Simulation summary

Formula	Symmetry	System	Functional	Remark	Result
nitrided SiO2 on the polar faces of 4H-SiC	-	Si atom (bonded to 4 O at 1.57 to 1.79 Å; 2.8 Å from the defect's centre; 5.0 Å into the amorphous SiO2 from the interface at the C face (000-1) of 4H-SiC) at an O vacancy (charge +2; 2.3 Å into the amorphous SiO2 from the interface at the C face (000-1) of 4H-SiC) in a stack	HSE06 ΔSCF	atoms' shifts narrowly missed their lab check; one small model of the interface; the frozen core made Si's shifts 12% too large in test molecules; includes this model's interface dipole; not converged with the cell's size	Si 2p BE shift (reference: mean peak position inside defect-free 4H-SiC) 4.60 eV
diamond cubic Si	Fd-3m	Pt on Si's site next to S on Si's site, charge -2, atom: Si with 1 S at 2.10 Å, 2 Si at 2.34 to 2.35 Å and 1 Pt at 2.41 Å, 2.1 Å from the defect	r2SCAN ΔSCF	such values missed their lab check; one k-point can split like atoms by about 0.3 eV; the frozen core may make Si's shifts 10 to 20% too large	Si 2p core-level shift (CLS) referenced to the ideal bulk crystal -0.39 eV; initial-state Si 2p binding-energy shift with respect to the pristine crystal -0.37 eV; core-hole screening component of the silicon 2p XPS chemical shift vs. the defect-free crystal -0.02 eV
amorphous HfO2 on amorphous SiO2	-	Si atom (bonded to 4 O at 1.59 to 1.67 Å; 2.2 Å from the defect's centre; 1.0 Å into the amorphous SiO2 from the interface) at interstitial H (charge +1; 0.1 Å into the amorphous SiO2 from the interface) in a stack	HSE06 ΔSCF	atoms' shifts narrowly missed their lab check; one small model of the interface; the frozen core made Si's shifts 12% too large in test molecules	Si 2p core-level shift relative to the same atom in the defect-free structure 1.05 eV
heteroepitaxial Si$_{0.5}$Ge$_{0.5}$ on Si(001) constrained to the substrate's in-plane lattice constant	-	Si atom (bonded to 4 Si at 2.34 to 2.36 Å; 3.9 Å from the defect's centre; 3.4 Å into the Si from the interface) at a Si vacancy (charge 0; 3.4 Å into the Si from the interface) in a stack	r2SCAN ΔSCF on HSE06 geometries	atoms' shifts narrowly missed their lab check; one small model of the interface; the frozen core made Si's shifts 12% too large in test molecules; includes this model's interface dipole	Si 2p binding energy minus its average over interior sites of the Si$_{0.5}$Ge$_{0.5}$ without the defect -0.19 eV
m-zirconium dioxide	-	Y$_{\mathrm{Zr}}$-Si$_{\mathrm{Zr}}$ associate, charge -1, atom: Si with 4 O at 1.64 to 1.70 Å, part of the defect	PBEsol ΔSCF on r2SCAN geometries	such values missed their lab check; the frozen core may make Si's shifts 10 to 20% too large	Si 2p core-level binding energy shift relative to substitutional Si on the Zr site in charge state 0 -0.30 eV
slab of GaN with SiO$_2$-covered polar faces	-	Si atom (bonded to 3 O at 1.56 Å; 2.1 Å from the defect's centre; 3.9 Å into the amorphous SiO2 from the interface at the Ga face (0001) of GaN) at an O vacancy (charge +2; 2.5 Å into the amorphous SiO2 from the interface at the Ga face (0001) of GaN) in a stack	HSE06 ΔSCF	atoms' shifts narrowly missed their lab check; one small model of the interface; a bond of the stack has broken; this charge may be bound only by the small cell; the frozen core made Si's shifts 12% too large in test molecules	Si 2p core-level shift relative to the same atom in the defect-free structure 2.74 eV
Si(001)/SiO$_2$/HfO$_2$ stack	-	Si atom (bonded to 1 O at 1.65 Å and 3 Si at 2.37 to 2.49 Å; 1.3 Å from the defect's centre; 0.4 Å into the Si from the Si/SiO2 interface at the channel's upper face) at an O vacancy (charge 0; 0.1 Å into the amorphous SiO2 from the Si/SiO2 interface at the channel's upper face) in a stack	r2SCAN ΔSCF on HSE06 geometries	atoms' shifts narrowly missed their lab check; one small model of the interface; the frozen core made Si's shifts 12% too large in test molecules	Si 2p core-level shift relative to the mean binding energy inside defect-free Si 1.19 eV
sinoite (disilicon dinitride oxide)	-	point defect Sc$_{\mathrm{Si}}$, charge -1, atom: Si with 1 O at 1.59 Å and 3 N at 1.73 Å, 3.2 Å from the defect	PBEsol ΔSCF on r2SCAN geometries	such values missed their lab check; the frozen core may make Si's shifts 10 to 20% too large	Si 2p core-level shift (CLS) referenced to the ideal bulk crystal -1.10 eV
SiO$_2$/Si$_{0.75}$Ge$_{0.25}$(001) strained to Si	-	Si atom (bonded to 2 Si at 2.35 Å and 1 Ge at 2.55 Å; 2.0 Å from the defect's centre; 7.9 Å into the Si0.75Ge0.25 from the interface) at a Si vacancy (charge 0; 8.9 Å into the Si0.75Ge0.25 from the interface) in a stack	PBEsol ΔSCF on HSE06 geometries	atoms' shifts narrowly missed their lab check; one small model of the interface; the alloy is an ordered stand-in; the frozen core made Si's shifts 12% too large in test molecules; not converged with the cell's size	Si 2p binding energy minus its average over interior sites of the Si$_{0.75}$Ge$_{0.25}$ without the defect -0.12 eV; Si 2p initial-state shift with respect to the average binding energy in the interior of the Si$_{0.75}$Ge$_{0.25}$ without the defect 0.32 eV
HfO$_2$/Si(001)	-	Si atom (bonded to 1 F at 1.61 Å and 3 Si at 2.34 to 2.40 Å; bonded to the added F; 0.7 Å into the Si from the interface) at a Si dangling bond (backed by three Si) with added F (charge 0; 0.1 Å into the amorphous HfO2 from the interface) in a stack	HSE06 ΔSCF	atoms' shifts narrowly missed their lab check; one small model of the interface; the frozen core made Si's shifts 12% too large in test molecules	Si 2p core-level shift relative to the mean binding energy inside defect-free Si 1.10 eV
non-crystalline ZrO$_2$ layer over a non-crystalline SiO$_2$ underlayer	-	Si atom (bonded to 3 O at 1.66 to 1.70 Å and 1 Zr at 2.88 Å; 1.4 Å from the defect's centre; 0.9 Å into the amorphous SiO2 from the interface) at an O vacancy (charge 0; 0.3 Å into the amorphous ZrO2 from the interface) in a stack	PBEsol ΔSCF on HSE06 geometries	atoms' shifts narrowly missed their lab check; one small model of the interface; the frozen core made Si's shifts 12% too large in test molecules	Si 2p binding energy shift relative to the average inside the defect-free amorphous SiO$_2$ -1.71 eV; initial-state component of the Si 2p binding-energy shift, referenced to the average peak position inside the pristine a-SiO$_2$ -0.91 eV; screening contribution to the Si 2p binding-energy shift with respect to the average inside the a-SiO$_2$ without the defect -0.80 eV
4H-SiC	P63mc	Ti on Si's site next to interstitial H, 4H polytype, charge +1, on the Si site with 4 C at 1.88 to 1.89 Å, atom: Si with 4 C at 1.84 to 1.98 Å and 1 Ti at 2.57 Å, 2.6 Å from the defect	r2SCAN ΔSCF	such values missed their lab check; the frozen core may make Si's shifts 10 to 20% too large	Si 2p core-level shift relative to the same site in the perfect crystal 0.59 eV; Si 2p BE shift referenced to the mean over Si sites in the pristine host 0.61 eV; initial-state component of the silicon 2p XPS chemical shift, referenced to the same crystallographic site in the defect-free host 0.64 eV; final-state relaxation contribution to the Si 2p BE shift from the perfect-lattice value at the same site -0.05 eV
non-crystalline Al$_2$O$_3$ layer over a non-crystalline SiO$_2$ underlayer	-	Si atom (bonded to 3 O at 1.58 to 1.62 Å and 1 F at 1.70 Å; bonded to the added F; 0.2 Å into the amorphous Al2O3 from the interface) at an O vacancy with added 2 F (charge 0; 0.2 Å into the amorphous Al2O3 from the interface) in a stack	r2SCAN ΔSCF on HSE06 geometries	atoms' shifts narrowly missed their lab check; one small model of the interface; the frozen core made Si's shifts 12% too large in test molecules; includes this model's interface dipole	Si 2p binding energy shift relative to the average inside the defect-free amorphous SiO$_2$ 0.50 eV
SiO$_2$/Si(110)	-	Si atom (bonded to 1 O at 1.66 Å and 3 Si at 2.34 to 2.40 Å; 5.3 Å from the defect's centre; 0.7 Å into the Si from the interface) at interstitial H (charge +1; 0.1 Å into the amorphous SiO2 from the interface) in a stack	r2SCAN ΔSCF on HSE06 geometries	atoms' shifts narrowly missed their lab check; one small model of the interface; the frozen core made Si's shifts 12% too large in test molecules	Si 2p core-level shift relative to the mean binding energy inside defect-free Si 1.26 eV
HfO$_2$/SiO$_2$/Si$_{0.75}$Ge$_{0.25}$(001) (channel strained to Si)	-	Si atom (bonded to 1 H at 1.48 Å and 3 Si at 2.32 to 2.35 Å; bonded to the added H; 4.7 Å into the Si0.75Ge0.25 from the Si0.75Ge0.25/SiO2 interface at the channel's upper face) at N on Si's site with added H (charge 0; 3.2 Å into the Si0.75Ge0.25 from the Si0.75Ge0.25/SiO2 interface at the channel's upper face) in a stack	r2SCAN ΔSCF on HSE06 geometries	atoms' shifts narrowly missed their lab check; one small model of the interface; the alloy is an ordered stand-in; the frozen core made Si's shifts 12% too large in test molecules	Si 2p binding energy minus its average over interior sites of the Si$_{0.75}$Ge$_{0.25}$ without the defect -0.15 eV
Si$_3$N$_4$/Si(001)	-	Si atom (bonded to 3 N at 1.71 to 1.80 Å and 1 Si at 2.26 Å; 2.3 Å from the defect's centre; 3.6 Å into the amorphous Si3N4 from the interface) at an N vacancy (charge -1; 3.2 Å into the amorphous Si3N4 from the interface) in a stack	PBEsol ΔSCF on HSE06 geometries	atoms' shifts narrowly missed their lab check; one small model of the interface; the frozen core made Si's shifts 12% too large in test molecules	Si 2p core-level shift relative to the same atom in the defect-free structure -1.44 eV; contribution of initial-state effects to the silicon 2p XPS shift compared with the same atom without the defect -1.19 eV; screening part of the defect-induced Si 2p core-level shift (same atom, with vs. without the defect) -0.25 eV
Si3N4 on the polar faces of Al0.25Ga0.75N	-	Si atom (bonded to 4 N at 1.68 to 1.88 Å; 2.4 Å from the defect's centre; 4.4 Å into the amorphous Si3N4 from the interface at the N face (000-1) of Al0.25Ga0.75N) at an N vacancy (charge +3; 5.3 Å into the amorphous Si3N4 from the interface at the N face (000-1) of Al0.25Ga0.75N) in a stack	r2SCAN ΔSCF on HSE06 geometries	atoms' shifts narrowly missed their lab check; one small model of the interface; includes a wider rearrangement of the stack; atoms move off their sites; the frozen core made Si's shifts 12% too large in test molecules	Si 2p binding energy shift relative to the average inside the defect-free amorphous Si$_3$N$_4$ 0.86 eV
Si(001)/SiO$_2$/Hf$_{0.5}$Zr$_{0.5}$O$_2$ stack	-	Si atom (bonded to 4 O at 1.59 to 1.62 Å; 3.5 Å from the defect's centre; 1.7 Å into the amorphous SiO2 from the SiO2/Hf0.5Zr0.5O2 interface nearest the channel's lower face) at an O vacancy (charge +2; 0.9 Å into the amorphous Hf0.5Zr0.5O2 from the SiO2/Hf0.5Zr0.5O2 interface nearest the channel's lower face) in a stack	HSE06 ΔSCF	atoms' shifts narrowly missed their lab check; one small model of the interface; includes a wider rearrangement of the stack; atoms move off their sites; the frozen core made Si's shifts 12% too large in test molecules; includes this model's interface dipole	Si 2p core-level shift relative to the mean binding energy inside defect-free Si 3.69 eV
bixbyite yttria	-	Si$_{\mathrm{Y}}$-N$_{\mathrm{O}}$ associate, charge +2, on the Y site with 6 O at 2.25 to 2.33 Å, atom: Si with 3 O at 1.67 to 1.68 Å and 1 N at 1.74 Å, part of the defect	r2SCAN ΔSCF	such values missed their lab check; the frozen core may make Si's shifts 10 to 20% too large	Si 2p core-level binding energy shift relative to substitutional Si on the Y site in charge state +1 -0.12 eV; initial-state Si 2p binding-energy shift with respect to the Si_Y defect with charge +1 -0.02 eV; final-state component of the Si 2p CLS (vs. Si_Y with q = +1) -0.10 eV
non-crystalline SiO$_2$ layer over a non-crystalline InGaZnO$_4$ underlayer	-	Si atom (bonded to 4 O at 1.58 to 1.63 Å; 3.0 Å from the defect's centre; 2.9 Å into the amorphous SiO2 from the interface) at an O vacancy with added F (charge +1; 5.7 Å into the amorphous SiO2 from the interface) in a stack	HSE06 ΔSCF	atoms' shifts narrowly missed their lab check; one small model of the interface; the frozen core made Si's shifts 12% too large in test molecules	Si 2p core-level shift relative to the same atom in the defect-free structure 0.26 eV
HfO$_2$/SiO$_2$/Si$_{0.5}$Ge$_{0.5}$(001) (channel strained to Si)	-	Si atom (bonded to 1 O at 1.65 Å, 1 Cl at 2.07 Å, 1 Si at 2.31 Å and 1 Ge at 2.32 Å; bonded to the added Cl; 0.8 Å into the Si0.5Ge0.5 from the Si0.5Ge0.5/SiO2 interface at the channel's upper face) at a Si dangling bond (backed by one Ge, one O and one Si) with added Cl (charge 0; 0.2 Å into the Si0.5Ge0.5 from the Si0.5Ge0.5/SiO2 interface at the channel's upper face) in a stack	r2SCAN ΔSCF on HSE06 geometries	atoms' shifts narrowly missed their lab check; one small model of the interface; the alloy is an ordered stand-in; the frozen core made Si's shifts 12% too large in test molecules	Si 2p core-level shift relative to the same atom in the defect-free structure 0.69 eV
Si$_4$O$_5$N$_2$/Si(001)	-	Si atom (bonded to 1 H at 1.49 Å, 1 O at 1.63 Å and 2 Si at 2.32 to 2.36 Å; bonded to the added H; 1.1 Å into the Si from the interface) at a regular Si-Si bond with added 2 H (charge 0; 1.0 Å into the Si from the interface) in a stack	PBEsol ΔSCF on HSE06 geometries	atoms' shifts narrowly missed their lab check; one small model of the interface; a bond of the stack has broken; the frozen core made Si's shifts 12% too large in test molecules	Si 2p core-level shift relative to the same atom in the defect-free structure -0.04 eV; contribution of initial-state effects to the silicon 2p XPS shift compared with the same atom without the defect -0.29 eV; screening part of the defect-induced Si 2p core-level shift (same atom, with vs. without the defect) 0.25 eV
Si$_2$N$_2$O/Si(001)	-	Si atom (bonded to 1 O at 1.60 Å, 2 N at 1.72 to 1.76 Å and 1 Si at 2.59 Å; 1.4 Å from the defect's centre; 1.6 Å into the amorphous Si2N2O from the interface) at an O vacancy (charge 0; 2.8 Å into the amorphous Si2N2O from the interface) in a stack	PBEsol ΔSCF on HSE06 geometries	atoms' shifts narrowly missed their lab check; one small model of the interface; the frozen core made Si's shifts 12% too large in test molecules; includes this model's interface dipole	Si 2p core-level shift relative to the mean binding energy inside defect-free Si 2.18 eV; initial-state contribution to the Si 2p core-level shift relative to the mean line position inside the defect-free Si 1.17 eV; total minus initial-state Si 2p binding energy shift, both relative to the interior average of the defect-free Si 1.01 eV
cubic BAs	F-43m	Be on B's site next to Si on B's site, charge 0, atom: Si with 4 As at 2.26 to 2.29 Å, part of the defect	HSE06 ΔSCF on r2SCAN geometries	such values missed their lab check; one k-point can split like atoms by about 0.3 eV; the frozen core may make Si's shifts 10 to 20% too large	Si 2p core-level binding energy shift relative to substitutional Si on the B site in charge state +1 -0.43 eV
2H-aluminum nitride	-	Si$_{\mathrm{Al}}$-Si$_{\mathrm{Al}}$ associate, charge 0, atom: Si with 3 N at 1.79 to 1.80 Å and 2 Al at 2.40 to 2.41 Å, part of the defect	PBEsol ΔSCF on r2SCAN geometries	such values missed their lab check; the frozen core may make Si's shifts 10 to 20% too large	Si 2p core-level binding energy shift relative to substitutional Si on the Al site in charge state +1 -2.28 eV
slab of GaN with Si$_3$N$_4$-covered polar faces	-	Si atom (bonded to 3 N at 1.71 to 1.79 Å; 1.6 Å from the defect's centre; 4.4 Å into the amorphous Si3N4 from the interface at the Ga face (0001) of GaN) at an N vacancy (charge +1; 3.4 Å into the amorphous Si3N4 from the interface at the Ga face (0001) of GaN) in a stack	HSE06 ΔSCF	atoms' shifts narrowly missed their lab check; one small model of the interface; the frozen core made Si's shifts 12% too large in test molecules	Si 2p binding energy shift relative to the average inside the defect-free amorphous Si$_3$N$_4$ 0.16 eV
h-boron nitride	-	Si$_{\mathrm{B}}$-Mg$_{\mathrm{B}}$ associate, at the measured lattice, charge 0, atom: Si with 4 N at 1.61 to 2.00 Å, part of the defect	PBEsol ΔSCF on r2SCAN geometries	such values missed their lab check; the frozen core may make Si's shifts 10 to 20% too large	Si 2p core-level binding energy shift relative to substitutional Si on the B site in charge state +1 -1.45 eV